Computed values

HSE06 on r2SCAN geometries run on amorphous InGaZnO4 of low density (4.75 g/cm³), O atom (bonded to 1 In, 1 Ga and 1 Zn at 1.82 to 2.10 Å) (the higher in coupling of 2 such), defect-free, quenched sample 8 (remark: such values missed their lab check; a learned potential made the glass) finished: ¹⁷O C_Q = 6.05 MHz